Computed values

| crystal | space group | case | functional | E_surf [J/m2] |
|---|---|---|---|---|
| LiRhSiO4 | Pnma | (210) surface | r²SCAN | 1.54 |
| Ta2MnCo3 (10-14) surface | R-3m | - | r²SCAN | 2.70 |
| Nb3Ga | P4/mmm | (621) surface | r²SCAN | 2.31 |
| Na2Sr4(O2)5 (1 0 -2) surface | P-1 | - | r²SCAN | 0.39 |